Computed values

Ga3P2As (P3m1), Sn substituting for Ga (site 2 of 6), 1 in 24 by r2SCAN meta-GGA -> substitution energy 1.86 eV
IrPdGe2 (Pmn21) by OFR2 (remark: doubtful: it includes the strain energy of another functional's geometry) -> formation energy -0.42 eV/atom